crystal	case	method	remark	near-Fermi-level density of states (DOS, window half-width ≈ 0.2 eV) [states/eV per atom]
Ag3Sn	(100)-cut slab, thickness ≈ 7 Å, Pd substituted for the outermost Ag	r²SCAN+SOC	doubtful	0.373